Simulation summary

compound	symmetry	theory	density [g cm⁻³]	energy above the convex hull of competing phases [meV atom⁻¹]	cohesive energy [eV per atom]
CuTlTeS3	P2_13, cubic	r²SCAN+rVV10	4.79	82	3.20